Simulation summary

crystal; symmetry; case; theory; remark; result
trigonal Mg₃Y₂Au₄; P3̄m1, #164; (112̄0) face, 9.5 Å slab; optB88-vdW; doubtful: it includes the strain energy of another functional's geometry; surface formation energy 1.2 J m-2
Zn7SeTe6; R3m; S substituting for Te (site 4 of 6), 1 in 18; DFT-HSE06; -; "calculated widest gap in the density of states around EF 1.670 eV; calculated HOMO-LUMO gap 1.670 eV"
rhombohedral germanium diiodide; R3̄m, #166; isolated sheet, layer number N = 1; r²SCAN+rVV10; -; IP 6.0 eV
corundum-type indium(III) sulfide; -; (101̄0) face, 3.8 Å slab; r²SCAN+D4; -; conduction band minimum below the vacuum level 4.3 eV